Simulation summary

[PET-OMat-S (machine-learned potential)] HfZr3Pt4Pd8 in I4/mmm, tetragonal: Voigt–Reuss–Hill shear modulus = 84.87 GPa, Young's modulus (Voigt–Reuss–Hill average) = 220.8 GPa, C11 = 272.5 GPa, C12 = 152.6 GPa, C13 = 137.9 GPa, C33 = 265.1 GPa
[MACE-MPA-0 (machine-learned potential)] CuCdZn5O7 in R3m, rhombohedral: Voigt–Reuss–Hill shear modulus = 30.57 GPa, Young's modulus (Voigt–Reuss–Hill average) = 84.45 GPa, C11 = 173.1 GPa, C12 = 93.18 GPa, C13 = 83.74 GPa, C33 = 201.1 GPa
[PET-OMat-S (machine-learned potential)] Cu8Ga in I4/mmm, tetragonal: Voigt–Reuss–Hill shear modulus = 45.25 GPa, Young's modulus (Voigt–Reuss–Hill average) = 122.0 GPa, C11 = 214.7 GPa, C12 = 71.76 GPa, C13 = 117.4 GPa, C33 = 165.9 GPa
[SevenNet-0 (machine-learned potential)] La10Ag8LiZn in I4/mmm: Voigt–Reuss–Hill shear modulus = 8.67 GPa, Young's modulus (Voigt–Reuss–Hill average) = 24.50 GPa, C11 = 60.04 GPa, C12 = 38.27 GPa, C13 = 42.80 GPa, C33 = 55.50 GPa
[SevenNet-0 (machine-learned potential)] OsAl2B2 in P4/mbm, on the lattice of FeAl2B2: Voigt–Reuss–Hill shear modulus = 102.8 GPa, Young's modulus (Voigt–Reuss–Hill average) = 277.4 GPa, C11 = 549.1 GPa, C12 = 288.1 GPa, C13 = 230.2 GPa, C33 = 316.7 GPa
[PET-OMAD-S (machine-learned potential)] MgAl2P2 in P63/mmc: Voigt–Reuss–Hill shear modulus = 38.80 GPa, Young's modulus (Voigt–Reuss–Hill average) = 98.45 GPa, C11 = 136.4 GPa, C12 = 39.66 GPa, C13 = 38.29 GPa, C33 = 133.5 GPa
[SevenNet-l3i5 (machine-learned potential)] SrHgS2O8 in R-3, rhombohedral: Voigt–Reuss–Hill shear modulus = 11.45 GPa, Young's modulus (Voigt–Reuss–Hill average) = 31.93 GPa, C11 = 81.39 GPa, C12 = 47.36 GPa, C13 = 37.18 GPa, C33 = 59.08 GPa
[SevenNet-l3i5 (machine-learned potential)] Mn2RuInN in P4/mmm, tetragonal: Voigt–Reuss–Hill shear modulus = 71.09 GPa, Young's modulus (Voigt–Reuss–Hill average) = 195.5 GPa, C11 = 500.3 GPa, C12 = 206.6 GPa, C13 = 179.0 GPa, C33 = 299.2 GPa
[DFT-PBEsol] NbIrSi in F-43m, on the lattice of NbIrGe: Voigt–Reuss–Hill shear modulus = 82.97 GPa, Young's modulus (Voigt–Reuss–Hill average) = 217.2 GPa, C11 = 272.3 GPa, C12 = 147.4 GPa, C44 = 100.3 GPa
[DFT-r2SCAN] ZrPdPb in F-43m, cubic, lattice fixed to that of TiPdPb: Voigt–Reuss–Hill shear modulus = 63.74 GPa, Young's modulus (Voigt–Reuss–Hill average) = 170.1 GPa, C11 = 247.5 GPa, C12 = 133.1 GPa, C44 = 68.51 GPa
[MACE-MPA-0 (machine-learned potential)] Cs2MgSi in Cmcm, orthorhombic: Voigt–Reuss–Hill shear modulus = 7.65 GPa, Young's modulus (Voigt–Reuss–Hill average) = 19.38 GPa, Voigt-Reuss-Hill Poisson ratio ν_VRH = 0.266, longitudinal sound velocity v_l (polycrystalline) = 2.786 km/s, polycrystalline shear wave velocity = 1.572 km/s, Debye temperature from elastic constants = 149.0 K
[PET-OMat-S (machine-learned potential)] TiTaCo5Pt in Pmm2, orthorhombic: Voigt–Reuss–Hill shear modulus = 115.7 GPa, Young's modulus (Voigt–Reuss–Hill average) = 290.6 GPa, Voigt-Reuss-Hill Poisson ratio ν_VRH = 0.255, longitudinal sound velocity v_l (polycrystalline) = 5.413 km/s, polycrystalline shear wave velocity = 3.103 km/s, Debye temperature from elastic constants = 443.3 K
[PET-OMAD-S (machine-learned potential)] Sn2Ge5Se7 in R-3m, rhombohedral: Voigt–Reuss–Hill shear modulus = 29.72 GPa, Young's modulus (Voigt–Reuss–Hill average) = 76.70 GPa, C11 = 96.96 GPa, C12 = 29.72 GPa, C13 = 52.26 GPa, C33 = 87.73 GPa
[PET-OMat-S (machine-learned potential)] Ti3Co2Cu2Al in Pmm2: Voigt–Reuss–Hill shear modulus = 41.55 GPa, Young's modulus (Voigt–Reuss–Hill average) = 112.8 GPa, Voigt-Reuss-Hill Poisson ratio ν_VRH = 0.357, longitudinal sound velocity v_l (polycrystalline) = 5.436 km/s, polycrystalline shear wave velocity = 2.564 km/s, Debye temperature from elastic constants = 359.5 K
[MACE-MPA-0 (machine-learned potential)] U2CoC2 in I4/mmm: Voigt–Reuss–Hill shear modulus = 25.28 GPa, Young's modulus (Voigt–Reuss–Hill average) = 71.83 GPa, C11 = 243.5 GPa, C12 = 169.0 GPa, C13 = 91.25 GPa, C33 = 197.8 GPa
[PET-OMat-S (machine-learned potential)] Fe6MnGe in P4/mmm, tetragonal: Voigt–Reuss–Hill shear modulus = 67.85 GPa, Young's modulus (Voigt–Reuss–Hill average) = 179.4 GPa, C11 = 293.5 GPa, C12 = 66.90 GPa, C13 = 149.2 GPa, C33 = 195.6 GPa
[SevenNet-l3i5 (machine-learned potential)] LaNi2Ga in P63/mmc: Voigt–Reuss–Hill shear modulus = 28.84 GPa, Young's modulus (Voigt–Reuss–Hill average) = 77.98 GPa, C11 = 145.4 GPa, C12 = 73.12 GPa, C13 = 60.68 GPa, C33 = 117.6 GPa
[DFT-PBEsol] niobium diarsenide in C2/m, monoclinic, initialized in the C2 phase: Voigt–Reuss–Hill shear modulus = 97.79 GPa, Young's modulus (Voigt–Reuss–Hill average) = 237.8 GPa, total energy with respect to the C2/m structure = 0.00 meV atom⁻¹, Voigt-Reuss-Hill Poisson ratio ν_VRH = 0.216, longitudinal sound velocity v_l (polycrystalline) = 5.963 km/s, polycrystalline shear wave velocity = 3.588 km/s
[PET-OMat-S (machine-learned potential)] Mg6Cd2Zn4Te3Se9 in Pm, monoclinic: Voigt–Reuss–Hill shear modulus = 16.80 GPa, Young's modulus (Voigt–Reuss–Hill average) = 44.64 GPa, Voigt-Reuss-Hill Poisson ratio ν_VRH = 0.328, longitudinal sound velocity v_l (polycrystalline) = 3.926 km/s, polycrystalline shear wave velocity = 1.984 km/s, Debye temperature from elastic constants = 218.2 K
[PET-OMat-S (machine-learned potential)] PrPtPdAl in P63mc: Voigt–Reuss–Hill shear modulus = 35.32 GPa, Young's modulus (Voigt–Reuss–Hill average) = 94.55 GPa, C11 = 165.8 GPa, C12 = 92.33 GPa, C13 = 64.52 GPa, C33 = 123.7 GPa
[MACE-MPA-0 (machine-learned potential)] Co6PdNi5 in Immm: Voigt–Reuss–Hill shear modulus = 107.7 GPa, Young's modulus (Voigt–Reuss–Hill average) = 276.5 GPa, Voigt-Reuss-Hill Poisson ratio ν_VRH = 0.283, longitudinal sound velocity v_l (polycrystalline) = 6.238 km/s, polycrystalline shear wave velocity = 3.430 km/s, Debye temperature from elastic constants = 506.0 K
[PET-MAD-S 1.6 (machine-learned potential)] RbLiSiF6 in P312, trigonal: Voigt–Reuss–Hill shear modulus = 16.71 GPa, Young's modulus (Voigt–Reuss–Hill average) = 43.03 GPa, C11 = 56.51 GPa, C12 = 21.59 GPa, C13 = 21.24 GPa, C33 = 63.10 GPa
[SevenNet-l3i5 (machine-learned potential)] Nb5W4Co in P4/mmm, tetragonal (remark: not the ground state): Voigt–Reuss–Hill shear modulus = 47.19 GPa, Young's modulus (Voigt–Reuss–Hill average) = 132.5 GPa, C11 = 283.7 GPa, C12 = 203.8 GPa, C13 = 200.7 GPa, C33 = 285.4 GPa
[DFT-PBEsol] Ca2OsBiO6 in R-3, rhombohedral: Voigt–Reuss–Hill shear modulus = 52.40 GPa, Young's modulus (Voigt–Reuss–Hill average) = 138.5 GPa, C11 = 238.5 GPa, C12 = 120.7 GPa, C13 = 84.09 GPa, C33 = 153.4 GPa
[PET-OMat-S (machine-learned potential)] InB3N4 in Cm: Voigt–Reuss–Hill shear modulus = 121.4 GPa, Young's modulus (Voigt–Reuss–Hill average) = 304.7 GPa, Voigt-Reuss-Hill Poisson ratio ν_VRH = 0.255, longitudinal sound velocity v_l (polycrystalline) = 8.781 km/s, polycrystalline shear wave velocity = 5.036 km/s, Debye temperature from elastic constants = 806.3 K
[MACE-MPA-0 (machine-learned potential)] LaIrFeB2 in I-4m2, tetragonal: Voigt–Reuss–Hill shear modulus = 61.67 GPa, Young's modulus (Voigt–Reuss–Hill average) = 155.5 GPa, C11 = 226.3 GPa, C12 = 48.91 GPa, C13 = 65.80 GPa, C33 = 165.0 GPa
[PET-OMAD-S (machine-learned potential)] Ti3Cu4SiGe in P-6, hexagonal: Voigt–Reuss–Hill shear modulus = 72.16 GPa, Young's modulus (Voigt–Reuss–Hill average) = 185.5 GPa, C11 = 231.2 GPa, C12 = 80.76 GPa, C13 = 117.5 GPa, C33 = 200.8 GPa
[SevenNet-0 (machine-learned potential)] TiMoCu4Ag2 in P-4m2, tetragonal: Voigt–Reuss–Hill shear modulus = 36.73 GPa, Young's modulus (Voigt–Reuss–Hill average) = 100.1 GPa, C11 = 157.9 GPa, C12 = 110.5 GPa, C13 = 95.28 GPa, C33 = 176.1 GPa
[PET-OMAD-S (machine-learned potential)] Y2ScAlN4 in Cmmm: Voigt–Reuss–Hill shear modulus = 115.4 GPa, Young's modulus (Voigt–Reuss–Hill average) = 283.0 GPa, Voigt-Reuss-Hill Poisson ratio ν_VRH = 0.227, longitudinal sound velocity v_l (polycrystalline) = 7.974 km/s, polycrystalline shear wave velocity = 4.741 km/s, Debye temperature from elastic constants = 675.8 K
[SevenNet-0 (machine-learned potential)] RbHgCO3F in P-6m2, hexagonal: Voigt–Reuss–Hill shear modulus = 14.73 GPa, Young's modulus (Voigt–Reuss–Hill average) = 40.19 GPa, C11 = 74.53 GPa, C12 = 44.96 GPa, C13 = 35.48 GPa, C33 = 66.08 GPa
[SevenNet-0 (machine-learned potential)] Cr3Sn in Pm-3n, cubic: Voigt–Reuss–Hill shear modulus = 42.66 GPa, Young's modulus (Voigt–Reuss–Hill average) = 120.3 GPa, C11 = 297.1 GPa, C12 = 186.7 GPa, C44 = 35.88 GPa, Voigt-Reuss-Hill Poisson ratio ν_VRH = 0.410
[DFT-PBEsol] SrAuSeF in P4/nmm: Voigt–Reuss–Hill shear modulus = 27.26 GPa, Young's modulus (Voigt–Reuss–Hill average) = 72.02 GPa, C11 = 117.3 GPa, C12 = 45.00 GPa, C13 = 54.20 GPa